{"formula": "ordered YHg0.5Zn1.5", "sg": "P6/mmm, No. 191", "case": "wavelength: 633, thickness: 10", "xc": "PBE", "lowest of the three principal plasma energies [eV]": 4.06, "reflectivity at 633 nm [%]": 54, "plasmonic FOM (−Re ε/Im ε) at 633 nm": 0.43, "CIE 1976 lightness (L*)": 72, "a* (redness/greenness)": 8, "CIELAB b*": 4}
{"formula": "Mg5B", "sg": "P6/mmm, No. 191", "case": "wavelength: 250, thickness: 10", "xc": "PBE", "lowest of the three principal plasma energies [eV]": 5.03, "reflectivity at 250 nm [%]": 78, "plasmonic FOM (−Re ε/Im ε) at 250 nm": 3.17, "CIE 1976 lightness (L*)": 91, "a* (redness/greenness)": 1, "CIELAB b*": 1}
{"formula": "KHfSeS", "sg": "P2_1/m, No. 11", "xc": "r²SCAN+rVV10", "lowest of the three principal plasma energies [eV]": 1.00, "fraction of incident solar radiation absorbed by a flat surface [%]": 63, "plasmonic FOM (−Re ε/Im ε) at 633 nm": 0.00, "reflectivity at 633 nm [%]": 12, "daylight transmission through a film of thickness 10 nm [%]": 84}
{"formula": "Li3Pd2ZnSi2", "sg": "R3m", "xc": "r²SCAN", "lowest of the three principal plasma energies [eV]": 6.92, "fraction of incident solar radiation absorbed by a flat surface [%]": 26, "plasmonic FOM (−Re ε/Im ε) at 633 nm": 3.69, "reflectivity at 633 nm [%]": 85, "luminous transmittance in daylight (10 nm film) [%]": 74}
{"formula": "BiNbSe2", "sg": "P-6m2, No. 187", "xc": "r²SCAN+rVV10", "lowest of the three principal plasma energies [eV]": 3.11, "fraction of incident solar radiation absorbed by a flat surface [%]": 44, "plasmonic FOM (−Re ε/Im ε) at 633 nm": 0.00, "reflectivity at 633 nm [%]": 38}
{"formula": "Zr2NbP3", "sg": "P6_3/mmc, No. 194", "case": "wavelength: 633, thickness: 10", "xc": "PBEsol", "lowest of the three principal plasma energies [eV]": 3.81, "intermediate-to-maximum principal plasma frequency ratio": 0.81, "reflectivity at 633 nm [%]": 54, "plasmonic FOM (−Re ε/Im ε) at 633 nm": 0.23, "CIE 1976 lightness (L*)": 76, "a* (redness/greenness)": 0.00}
{"formula": "KTa2S4", "sg": "P2/m, No. 10", "xc": "r²SCAN+rVV10", "lowest of the three principal plasma energies [eV]": 0.85, "fraction of incident solar radiation absorbed by a flat surface [%]": 56, "plasmonic FOM (−Re ε/Im ε) at 633 nm": 0.21, "reflectivity at 633 nm [%]": 44}
{"formula": "ThAsSe", "sg": "P4/nmm, No. 129", "case": "wavelength: 555, thickness: 200", "xc": "PBEsol", "lowest of the three principal plasma energies [eV]": 1.46, "intermediate-to-maximum principal plasma frequency ratio": 1, "reflectivity at 555 nm [%]": 31, "plasmonic FOM (−Re ε/Im ε) at 555 nm": 0.00, "CIE 1976 lightness (L*)": 64, "a* (redness/greenness)": 3}
{"formula": "Lu2BiO2", "sg": "I4/mmm, No. 139", "xc": "r²SCAN+rVV10", "lowest of the three principal plasma energies [eV]": 0.31, "fraction of incident solar radiation absorbed by a flat surface [%]": 45, "plasmonic FOM (−Re ε/Im ε) at 633 nm": 0.00, "reflectivity at 633 nm [%]": 65, "luminous transmittance in daylight (10 nm film) [%]": 95, "difference in reflectivity between polarization directions at a wavelength of 633 nm [points]": 63}
{"formula": "BiZnF6", "sg": "P4/m, No. 83", "xc": "r²SCAN+rVV10", "lowest of the three principal plasma energies [eV]": 1.32, "fraction of incident solar radiation absorbed by a flat surface [%]": 72, "plasmonic FOM (−Re ε/Im ε) at 633 nm": 0.00, "reflectivity at 633 nm [%]": 15}
{"formula": "LiMgCd2", "sg": "I4/mmm, No. 139", "case": "wavelength: 220, thickness: 10", "xc": "r²SCAN", "lowest of the three principal plasma energies [eV]": 7.58, "lowest plasmon energy [eV]": 8.84, "CIE 1976 lightness (L*)": 95, "photon-energy span of the hyperbolic band [eV]": 0.00}
{"formula": "CaBiI", "sg": "P21/m", "case": "wavelength: 633, thickness: 10", "xc": "r²SCAN", "lowest of the three principal plasma energies [eV]": 0.32, "intermediate-to-maximum principal plasma frequency ratio": 0.52, "reflectivity at 633 nm [%]": 61, "plasmonic FOM (−Re ε/Im ε) at 633 nm": 0.47, "CIE 1976 lightness (L*)": 74, "a* (redness/greenness)": 9}
{"formula": "ThGeS", "sg": "I4/mmm, No. 139", "case": "wavelength: 633, thickness: 10", "xc": "r²SCAN+rVV10", "lowest of the three principal plasma energies [eV]": 1.27, "reflectivity at 633 nm [%]": 39, "plasmonic FOM (−Re ε/Im ε) at 633 nm": 0.00, "CIE 1976 lightness (L*)": 68, "a* (redness/greenness)": 0.00, "CIELAB b*": 1}
{"formula": "rock salt SnSb", "sg": "Fm-3m, No. 225", "xc": "r²SCAN+rVV10", "lowest of the three principal plasma energies [eV]": 8.78, "fraction of incident solar radiation absorbed by a flat surface [%]": 16, "plasmonic FOM (−Re ε/Im ε) at 633 nm": 1.33, "reflectivity at 633 nm [%]": 83, "luminous transmittance in daylight (10 nm film) [%]": 13, "difference in reflectivity between polarization directions at a wavelength of 633 nm [points]": 0}
{"formula": "LiZr2N2Br2", "sg": "R-3m", "xc": "r²SCAN", "lowest of the three principal plasma energies [eV]": 0.54, "fraction of incident solar radiation absorbed by a flat surface [%]": 68, "plasmonic FOM (−Re ε/Im ε) at 633 nm": 0.00, "reflectivity at 633 nm [%]": 11, "luminous transmittance in daylight (10 nm film) [%]": 83}
{"formula": "ordered AuGa0.5Al1.5", "sg": "P-4m2, No. 115", "case": "wavelength: 633, thickness: 10", "xc": "PBEsol", "lowest of the three principal plasma energies [eV]": 7.42, "intermediate-to-maximum principal plasma frequency ratio": 1, "reflectivity at 633 nm [%]": 36, "plasmonic FOM (−Re ε/Im ε) at 633 nm": 0.01, "CIE 1976 lightness (L*)": 70, "a* (redness/greenness)": -3}